According to PBEsol, a single platinum atom on the (100) face of rhodium (remark: the same calculation in r2SCAN+rVV10 missed its lab check on barriers) has an Ea for hopping along the fast-diffusion direction of 1.044 eV and an exchange diffusion barrier with a surface atom of 1.276 eV.
At the r2SCAN-D4/SMD//B3LYP-D4 level, the aqueous cleavage of the Si-O bond of SiF3-OH by OH⁻ (associative attack at 1 molar etchant, with 3 more water molecules included explicitly) (remark: this method missed its lab check; the change with temperature is unreliable) shows a log10 of the pseudo-first-order Eyring rate constant per bond in s⁻¹ at 80 °C and 1 mol/L etchant of 4.6.
At the r2SCAN+rVV10 level, Lu,Nb-codoped polar orthorhombic ZrO2 (Pca2₁) with 12.5% Lu and 12.5% Nb on the cation sites (zero stress, one Zr24Lu4Nb4O64 SQS supercell, coherent switching, oxygen moving across the cation planes, Pbcm pathway) shows an average anion displacement during polarization switching, measured against the cations of 0.697 angstrom and an effective charge per anion over the polarisation reversal path of -2.01 e.
According to TASK, Sn on Ga's site near the interface of amorphous SiO2 on amorphous InGaZnO4 (model 2) (2.5 Å into the amorphous InGaZnO4 from interface 1) (remark: one site in one model; shallow levels aren't counted; includes a wider rearrangement of the stack) has an equilibrium charge state over the entire bandgap of amorphous InGaZnO4 of 1 e.
At the transition-state theory on r2SCAN+rVV10 level, one triplet O2 molecule in Al2SiO5 with an amorphous structure (one cell's permeation bottleneck, inside a 4 Al/2 Si/6 O ring, center 1.46 Å from the nearest original glass atom position, tightest contact 2.38 Å from O to O) (remark: not checked against measurements; a learned potential made the glass; the search can miss sites where the gas takes an electron or reacts; uncertain by an order of magnitude or more; a real film may be far more permeable) shows a log10(P in mol/m/s/Pa) for the given cell, dilute-gas regime, 25 °C of -56.6, a log10(P in mol/m/s/Pa) for the given cell, dilute-gas regime, 200 °C of -41.5, a log10(P in mol/m/s/Pa) for the given cell, dilute-gas regime, 400 °C of -33.7 and a log10(P in mol/m/s/Pa) for the given cell, dilute-gas regime, 900 °C of -25.8.
At the rev-vdW-DF2 level, SiBr3Cl on the Si-terminated C49-TiSi2(021) surface (a < c < b) shows a length of the Cl–Si bond in the adsorbed state of 2.04 angstrom and a length of the Si–Br bond in the adsorbed state of 2.21 angstrom.
According to LAK on r2SCAN geometries, a Zn atom (bonded to 4 O at 1.94 to 2.11 Å) in a-In–Ga–Zn–O with cation ratio In:Ga:Zn = 1:1:4 (pristine structure from quench run 4) (remark: such values missed their lab check; a learned potential made the glass) has a ⁶⁷Zn quadrupole coupling C_Q (eQV_zz/h) of 20.0 MHz.
At the RPBE level, Cl segregant at the coincidence interface between Mo(110) and β-Si3N4(0001) (solute coverage 1 atom per 1.05 nm², 15:2 coincidence cell, 19.5° rotation, Si3N4 strained 3.6% and 1.5%) (remark: the same calculation in r2SCAN missed its lab check; an idealized interface, with no sites tried inside the Si3N4; the fracture surfaces are metastable) shows a change in ideal work of separation per segregant atom, Rice-Wang thermodynamic model, segregant on the Mo fracture surface (negative if embrittling) of -2.84 eV.
At the LAK on r2SCAN geometries level, an O atom (bonded to 2 In and 2 Zn; 3.38 Å from the defect) at interstitial H (charge -1; as H on metal; nearest metals In at 1.7 Å, In at 2.4 Å, In at 3.1 Å, Zn at 3.3 Å and Zn at 3.6 Å) in a-In–Ga–Zn–O with cation ratio In:Ga:Zn = 4:2:3 (remark: such values missed their lab check; a learned potential made the glass; usually not the lowest form at this charge) shows a ¹⁷O QCC (C_Q) of -2.53 MHz.
According to r2SCAN, an In atom (bonded to 5 O; 3.49 Å from the defect) at an O vacancy holding one H (charge -1; as H on metal; the missing O was bonded to 2 In and 1 Ga; nearest metals Ga at 1.7 Å, In at 2.6 Å, Ga at 3.2 Å, Zn at 3.3 Å and In at 3.5 Å) in low-density a-InGaZnO4 (ρ = 4.75 g/cm³) (remark: such values missed their lab check, which had only other elements; a learned potential made the glass; it may ionize in a larger cell; metals trap two of the electrons, and in HSE06 such forms are almost never as stable as charge +1) has a ¹¹⁵In nuclear quadrupole coupling constant (C_Q) of -146 MHz and an electric field gradient asymmetry parameter of 0.46.
According to r2SCAN, an O atom (bonded to 1 In, 1 Ga and 2 Zn; 2.95 Å from the defect) at interstitial H (charge -1; as a hydroxyl; nearest metals Zn at 2.3 Å, Zn at 2.4 Å, Zn at 2.5 Å, In at 2.5 Å and Zn at 2.7 Å) in a-In–Ga–Zn–O with cation ratio In:Ga:Zn = 2:1:3 (remark: not checked against measurements; a learned potential made the glass; it may ionize in a larger cell; metals trap two of the electrons, and in HSE06 such forms are almost never as stable as charge +1; includes a lasting rearrangement of the glass; without the cell's charged background, about 0.2 eV higher per unit of positive charge; with the core hole its sign may differ) has an O 1s XPS binding energy shift (initial-state approximation) referenced to the mean of all O sites in the defect-free film of -0.12 eV and an initial-state chemical shift of the O 1s XPS binding energy from the same atom's defect-free value of -0.05 eV.
At the r2SCAN level, wurtzite AlN with Mg on 8.33% of the cation sites and Hf on 8.33% of the cation sites ((0001) film at +2% biaxial strain, one quasi-random Al40Mg4Hf4N48 cell, single domain) (remark: not checked against measurements) shows an e33 of 2.37 C m⁻², an e31 of -0.54 C m⁻², an e15 of -0.15 C m⁻² and an e31,f of -1.60 C m⁻².
At the r2SCAN level, tungsten impurity at the (11-24)[1-100] symmetric tilt boundary in hexagonal close-packed ruthenium (one impurity atom per 0.65 nm²) (remark: only its sign was checked against measurements; the host has moments that may be an artifact) shows a ΔW_sep per solute atom (Rice-Wang), solute at the most stable site of either fracture surface, negative for embrittlement of -0.13 eV and a ΔW_sep (solute at its lowest-energy fracture-surface site) of -0.03 J/m2.
According to r2SCAN+rVV10, the etch step H2O2(g) → H2O (near the surface, with no covalent bond to it) + O (on a further Si and a further Si), with the surface's Si-Si parted (the first reaction of H2O2 near the Si-Ge back bond of (*Ge)2(*GeH)SiH; Ge in place of three of the site's Si neighbours) on Si(100)-(2×1) slab fully H-capped at the dimers, one H per dimer atom (surface unit cell of 1.18 nm²) has an O-O interatomic distance at the saddle point, a bond the reaction breaks of 1.72 angstrom and a ν_imag of the transition state (lower bound) of 374 cm-1.
According to r2SCAN+rVV10, P42/nmc-phase Hf0.5Zr0.5O2 whose cation sites are 12.5% Al and whose O sites are 3.12% vacant, the vacancies compensating the dopant (epitaxially strained to the (111) plane of the polar phase at 0% biaxial strain, in its own lowest-energy orientation, single Hf14Zr14Al4O62 SQS) (remark: the tetragonal cell is distorted, and is tetragonal only on average) has a mass density ρ of 7.705 g/cm^3 and an effective polar optical phonon frequency of 282 cm-1.
At the r2SCAN+rVV10 level, Sn_3 on TiN(111):NH, with NH in all sites of the next N layer (lowest-energy 2D structure, lying flat) (remark: an idealized termination) shows a min. d(Sn–Sn), intracluster of 2.79 angstrom, a nearest-neighbour distance to surface H of 2.84 angstrom, a Bader charge transfer from the cluster to the support (positive when the cluster loses electrons) of -0.35 e, a cluster net spin magnetic moment from Hirshfeld analysis of 1.0 Bohr magnetons and an adhesion energy of the cluster to the support, without cluster relaxation energy (positive = attractive) of 1.13 eV.